Computed values

At the DFT (r2SCAN) level, SnIn (space group No. 12) shows a DOS within ~0.2 eV of E_F of 0.457 states/eV per atom and an average Fermi velocity of 13.66 10⁵ m/s. According to rVV10, PtPdTe3S (space group No. 156) has a DOS within ~0.2 eV of E_F of 0.512 states/eV per atom, a G_VRH of 25.30 GPa, an E_VRH of 66.20 GPa, an elastic stiffness constant C11 of 123.8 GPa, an elastic stiffness constant C12 of 48.77 GPa and an elastic stiffness constant C13 of 37.81 GPa.